Crystal; Symmetry; Functional; Electron effective mass [m0]
orthorhombic ordered Sr0.25Ca0.75Te; Cmmm, no. 65; r2SCAN+rVV10; 0.38
pyrochlore Sn2Dy2O7; -; DFT-r2SCAN; 0.36
Li2Fe2Mo3O12; Pbcn; r2SCAN+U; 11.00
CsLiHgSe2; I-4m2; r2SCAN+rVV10; 0.20
monoclinic PbSe2; C2/m, no. 12; r2SCAN+rVV10; 0.29
CaLaPS; R3m; r2SCAN+rVV10; 0.38
tetragonal Rb2CsSiF7; P4/mbm, no. 127; DFT-r2SCAN; 0.49
LiLa2MoO6; P21/c; r2SCAN+U; 2.90
LaScS3; Pnma; DFT-r2SCAN; 1.20
trigonal Ag2GeTeO6; P-31c, no. 163; DFT-r2SCAN; 0.27
orthorhombic Cu2Rb3Cl7; Ccce, no. 68; r2SCAN+rVV10; 3.70
tetragonal CaNa2P4O12; P4/nbm, no. 125; DFT-r2SCAN; 0.52